DFT results

1. tetragonal InAg2S2I in I-4m2, #119: r²SCAN+rVV10 cell volume per atom 27.1 Å³/atom
2. orthorhombic Lu-Mg-In compound LuMgIn2 in Cmcm, #63: DFT-r2SCAN cell volume per atom 23.2 Å³/atom